Calculated properties

| Crystal | Case | Theory | Remark | Number of Bader electrons that the electrode gains from the defect | Length of the Cl atom's shortest bond, to Ti [Å] | Bader charge of the Cl atom [e] |
|---|---|---|---|---|---|---|
| interstitial Cl in a stack of amorphous HfO2 and amorphous SiO2 between TiN(001) electrodes with 1.7 more O per nm² | 2.3 Å from the electrode's outer plane at interface 1 (with the amorphous HfO2), 8.6×10¹³ per cm² | r2SCAN | one site in one model; the defect moves or rebonds away from this site | -0.49 | 2.440 | -0.73 |